Calculated properties

compound; space group; system; method; result; experiment
AgCu3I4; R3m; hydrogen in an interstitial position; r2SCAN, against HSE06's band edges; "defect's donor level, below the conduction-band bottom 2.44 eV; defect's acceptor level, above the valence-band top 1.08 eV; defect's deepest level, from the nearer band edge 1.08 eV; formation energy of interstitial H⁺ at the valence-band top 1.44 eV"; -
V2O5; P-4m2; -; r2SCAN+U; energy of formation -2.3 eV per atom; V2O5 (orthorhombic, Pmmn): formation enthalpy -1551 kJ/mol (298 K)
Th2CmO6; Immm; -; r2SCAN; "density 10.51 g/cm³; energy above competing phases 17 meV/atom; cohesive energy 7.42 eV/atom"; -
Ni3Pt4; R3; -; r2SCAN; volume 14 Å³ per atom; -
bismuth monosulfide (BiS); P-3m1; -; r2SCAN+rVV10; bulk modulus 35 GPa; -
HfB2O5; P21/c; -; HSE06; net moment 0.0 μB per atom; -
NdNiB; P4/nmm; -; r2SCAN+rVV10; energy of formation -0.4 eV per atom; -
Mn9Cu2Al5(001); P4mm; slab: large; RPBE; "adsorption energy of H by RPBE -0.17 eV; adsorption energy of N by RPBE -0.79 eV; adsorption energy of H less that of N by RPBE 0.63 eV"; -
L12 ZrIr3; -; -; r2SCAN; "density 17.92 g/cm³; energy above competing phases -129 meV/atom; cohesive energy 7.57 eV/atom; states at Fermi level 0.63 per eV per atom"; -
KScOF2; P4/mmm; -; r2SCAN; "shear modulus 61 GPa; Young's modulus 152 GPa"; -
KCu6O8; C2/m; -; r2SCAN+U+rVV10; bulk modulus 49 GPa; -
osmium monoboride (OsB); P-6m2; (10-10) face; r2SCAN; surface energy 3.2 J/m²; -
LiGdHg7Zn7Se8S8; Cm; -; r2SCAN+rVV10; volume 24 Å³ per atom; -
Ni3Zn2Si; P4/mmm; -; r2SCAN; bulk modulus 176 GPa; -
SrCN2; P63/mmc; (10-10) surface; r2SCAN; ionization potential 4.9 eV; -
eta2-CuAl; C2/m; (311) surface; r2SCAN; work function 4.7 eV; -